{"formula": "In3Ga3Te5Se", "sg": "Pm", "xc": "LDA", "remark": "doubtful: it includes the strain energy of another functional's geometry", "enthalpy of mixing ΔH_mix from the P2/m end members InGaTe2 and InGaSe2 [meV/atom]": 10.89}